DFT results

At the HSE06@PBE level, HfZrSi2O8 (space group I-4m2, No. 119) (at a pressure of 12 GPa) shows a computed smallest direct gap of 7.702 eV. According to HSE06@PBE, Na2KTlF6 (space group Fm-3m) has a computed smallest direct gap of 5.608 eV. According to WC, Ba2SrTi3O9 (space group Amm2) (-2.4% biaxial strain in the (001) plane) has a computed smallest direct gap of 2.201 eV. At the GLLB-SC level, WS2 (space group P63/mmc, No. 194) (biaxially strained by +3% in the (0001) plane) shows a computed smallest direct gap of 1.681 eV. When unstrained WS2 (P63/mmc) is measured, the smallest direct gap is 2.0 eV (300 K, A exciton transition energy, exciton binding not added). According to DFT (r2SCAN), Y3Sc2Al2N7 (space group R3m, No. 160) ((0001)-plane biaxial strain: -1.5%, cell clamped out of plane) has a computed smallest direct gap of 1.222 eV. According to HSE06@PBE, K3Cl2Br (space group I4/mmm, No. 139) (under uniaxial strain of +2% in the [110] direction) has a computed smallest direct gap of 5.919 eV. At the PBE0@PBE level, CdZn3S3Se (space group P3m1, No. 156) shows a computed smallest direct gap of 3.210 eV. At the hybrid DFT (HSE06) level, LiGaMo2O8 (space group P-1, No. 2) shows a computed smallest direct gap of 5.093 eV.